{"formula": "orthorhombic HfO2", "sg": "Pca2_1", "case": "(N_{O}–V_{O}) defect complex, lowest-energy configuration for each charge state", "xc": "r2SCAN meta-GGA", "remark": "the supercell may bias an open shell's anisotropy; not checked against measurements", "minimum principal component of the elastic dipole tensor for q = 0 (positive = expansive) [eV]": -3.1, "intermediate eigenvalue of the elastic dipole tensor in charge state 0 (positive for lattice expansion) [eV]": 0.9, "elastic dipole tensor, max. principal value (q = 0, > 0 for expansion) [eV]": 4.7}
{"formula": "diamond cubic Si", "sg": "Fd-3m", "case": "interstitial Pt, in its lowest form at each charge", "xc": "r2SCAN meta-GGA", "minimum principal component of the elastic dipole tensor for q = 0 (positive = expansive) [eV]": 7.9, "intermediate eigenvalue of the elastic dipole tensor in charge state 0 (positive for lattice expansion) [eV]": 8.8, "elastic dipole tensor, max. principal value (q = 0, > 0 for expansion) [eV]": 8.8}
{"formula": "4H-SiC", "case": "Au_{i}, lowest-energy configuration for each charge state", "xc": "HSE06 hybrid DFT", "remark": "not checked against measurements", "minimum principal component of the elastic dipole tensor, charge state +2, Fermi level at the valence band maximum (positive for expansion) [eV]": 20.2, "intermediate principal double-force moment of the defect (elastic dipole, positive = expansive), charge +2, Fermi level at the top of the valence band [eV]": 26.3, "elastic dipole tensor, max. principal value (q = +2, EF at VBM, > 0 for expansion) [eV]": 27.9}
{"formula": "sapphire (Al2O3)", "case": "Li_{Al}, lowest-energy configuration for each charge state", "xc": "HSE06 hybrid DFT", "remark": "the supercell may bias an open shell's anisotropy; not checked against measurements", "minimum principal component of the elastic dipole tensor, charge state -1, Fermi level at the valence band maximum (positive for expansion) [eV]": 0.5, "intermediate principal double-force moment of the defect (elastic dipole, positive = expansive), charge -1, Fermi level at the top of the valence band [eV]": 9.4, "elastic dipole tensor, max. principal value (q = -1, EF at VBM, > 0 for expansion) [eV]": 10.2}
{"formula": "wurtzite AlN", "sg": "P63mc", "case": "Si on Al's site next to interstitial N, in its lowest form at each charge", "xc": "r2SCAN meta-GGA", "remark": "not checked against measurements", "minimum principal component of the elastic dipole tensor, charge state +1, Fermi level at the valence band maximum (positive for expansion) [eV]": 1.7, "intermediate principal double-force moment of the defect (elastic dipole, positive = expansive), charge +1, Fermi level at the top of the valence band [eV]": 7.7, "elastic dipole tensor, max. principal value (q = +1, EF at VBM, > 0 for expansion) [eV]": 19.8}
{"formula": "GaN", "case": "Sb_{N}, lowest-energy configuration for each charge state", "xc": "r2SCAN meta-GGA", "remark": "not checked against measurements", "minimum principal component of the elastic dipole tensor for q = 0 (positive = expansive) [eV]": 29.7, "intermediate eigenvalue of the elastic dipole tensor in charge state 0 (positive for lattice expansion) [eV]": 29.7, "elastic dipole tensor, max. principal value (q = 0, > 0 for expansion) [eV]": 30.8}
{"formula": "beta-Si3N4", "sg": "P63/m", "case": "vacancy of N next to a vacancy of Si, in its lowest form at each charge", "xc": "HSE06 hybrid DFT", "remark": "not checked against measurements", "minimum principal component of the elastic dipole tensor, charge state -3, Fermi level at the valence band maximum (positive for expansion) [eV]": -12.2, "intermediate principal double-force moment of the defect (elastic dipole, positive = expansive), charge -3, Fermi level at the top of the valence band [eV]": 0.3, "elastic dipole tensor, max. principal value (q = -3, EF at VBM, > 0 for expansion) [eV]": 6.7}